DFT results

With optPBE-vdW, we obtain for CrPSiO (space group Pmc21, No. 26) (all spins aligned parallel) a magnetic moment of 1.13 μB/atom.
With optB88-vdW, we obtain for Sc4ZrFe5 (space group P4/mmm, No. 123) (under 6 GPa pressure) an average DOS within approximately ±0.2 eV of the Fermi level of 1.113 states/eV per atom and a largest single-site spin moment (m_max) of 1.329 Bohr magnetons.
With MACE-MPA-0 (machine-learned potential), we obtain for LiMgPtPb (space group F-43m, No. 216) a Hill shear modulus of 27.12 GPa, a VRH-averaged elastic modulus E of 71.85 GPa, an elastic tensor component C11 of 86.18 GPa, an elastic tensor component C12 of 59.31 GPa, an elastic tensor component C44 of 43.26 GPa and a VRH Poisson's ratio of 0.325.
Calculations on RbKSrCr2O8 (space group R3m) (+4.5% biaxial strain in the (0001) plane) with hybrid DFT (HSE06) (remark: doubtful) yield a hole effective mass (harmonic mean over directions) of 3.594 mₑ.
With mBEEF, we obtain for TiNiCo2 (space group P4/mmm) (on the lattice of TiRhCo2) (remark: doubtful) an average DOS within approximately ±0.2 eV of the Fermi level of 0.423 states/eV per atom, a Fermi-surface average of vF of 3.689 10⁵ m/s, a spin polarization ratio near the Fermi energy of -84.15 % and a largest single-site spin moment (m_max) of 1.386 Bohr magnetons.
Calculations on CaAu5Ge2 (space group Immm, No. 71) with MACE-MPA-0 (machine-learned potential) (remark: without LO-TO splitting) yield a top zone-centre optical mode of 207 cm⁻¹.
With DFT (PBEsol), we obtain for Pd2Cu2Sn (space group C2/m, No. 12) (biaxially strained by +2% in the (001) plane) a reflectance at 589 nm of 54.99 %, a real refractive index (589 nm) of 1.843, an optical constant k at λ = 589 nm of 2.881, a real refractive index (193 nm) of 1.542 and an optical constant k at λ = 193 nm of 1.829.
With DFT (PBEsol), we obtain for V2Co3Pd (space group C2, No. 5) (lattice parameters set to V2Co3Ni values) an average DOS within approximately ±0.2 eV of the Fermi level of 1.243 states/eV per atom, a spin polarization ratio near the Fermi energy of -26.60 % and a largest single-site spin moment (m_max) of 0.625 Bohr magnetons.